DFT results

H at an interstitial site in amorphous In-La oxide (In:La = 5:1 at. ratio), averaged over sites by HSE06 (relaxed in HSE06) (remark: a learned potential made the glass; not checked against measurements) => lowest single-hop barrier (charge +1, the proton moves to another O) 0.65 eV, lowest single-hop barrier (charge -1, H moves among the metals) 0.56 eV
Cl_O in amorphous In-Ga-Zn-O (In:Ga:Zn = 2:1:2), averaged over sites by HSE (remark: a learned potential made the glass; not checked against measurements; a lower hop is often missed; one hop doesn't show how mobile it is; the sites that gave a value needn't be typical) => lowest single-hop barrier (charge +1, Cl moves to another place) 1.36 eV
an O vacancy holding one H in amorphous SnO2, mean over sites by r²SCAN (remark: a learned potential made the glass; not checked against measurements; in r2SCAN it would probably ionise first at some sites) => lowest single-hop barrier (charge +1, from H on metal to a hydroxyl) 0.86 eV, lowest single-hop barrier (charge +1, H moves among the metals) 1.54 eV
F_i in low-density a-InGaZnO₄ (ρ = 5.24 g/cm³), averaged over sites by DD-PBE0 (remark: a learned potential made the glass; not checked against measurements; a lower hop is often missed; one hop doesn't show how mobile it is) => lowest single-hop barrier (charge -1, F moves to another place) 0.94 eV
oxygen vacancy in amorphous indium–titanium oxide (In:Ti atomic ratio 5:1), averaged over sites by HSE (remark: a learned potential made the glass; not checked against measurements) => lowest single-hop barrier (charge +2, the vacancy moves) 0.54 eV
interstitial F in a non-crystalline In-Ga-Zn mixed oxide (In:Ga:Zn = 3:2:1 by moles of metal), averaged over sites by DD-PBE0 (remark: a learned potential made the glass; not checked against measurements; a lower hop is often missed; one hop doesn't show how mobile it is) => lowest single-hop barrier (charge -1, F moves to another place) 0.98 eV
oxygen vacancy in amorphous gallium–zinc oxide (Ga:Zn atomic ratio 1:1), O environment 1Ga + 2Zn, 3-site mean by HSE (remark: a learned potential made the glass; not checked against measurements) => lowest single-hop barrier (charge +2, the vacancy moves) 0.58 eV
oxygen vacancy in amorphous indium–silicon oxide (In:Si atomic ratio 5:1), averaged over sites by r²SCAN (remark: a learned potential made the glass; not checked against measurements) => lowest single-hop barrier (charge +2, the vacancy moves) 0.67 eV